DFT results

Calculations on the elementary step Al(CH3)2* + RuCl2(CO)3* → Al(CH3)2Cl* + RuCl(CO)3* on Al/Ru-terminated RuAl(110) with r2SCAN+rVV10//rev-vdW-DF2 (remark: the same calculation in rev-vdW-DF2 missed its lab check; the saddle is only one stage's, and another may be higher; the barrier may be too low, as DFT didn't follow the whole path; the barrier may be far too high, as the path may not begin at the reactant's lowest pose; DFT didn't follow the whole path; the slab's lower magnetic state isn't used) yield an E<sub>act</sub> vs. separately adsorbed reactants of 2.51 eV.